DFT results

Q: What does PBEsol+D3 give for a neutral Ga-site vacancy (V_Ga) (site 1 of 3) in trigonal In₃Ga₃Se₅Te (No. 156) (48-site supercell)?
A: The computed gap between filled and empty levels is 0.000 eV.

Task: estimate the GW (G₀W₀@HSE06) result for antifluorite dimagnesium carbide.
Answer: computed widest gap near the Fermi level 1.259 eV and computed gap between filled and empty levels 1.259 eV

Q: What does DFT (PBEsol) give for Mo at the Sb position (Mo_Sb) in triclinic Y₆Sb₂As₃Te (No. 2) (1 in every 6 substituted) (remark: doubtful)?
A: The net spin moment of the cell is 0.842 μB.

Task: estimate the GW (G₀W₀@r2SCAN) result for α-quartz SiO2 (P3221).
Answer: computed widest gap near the Fermi level 9.155 eV and computed gap between filled and empty levels 9.155 eV
When it is measured, the band gap is 9.0 eV (quartz, approximate).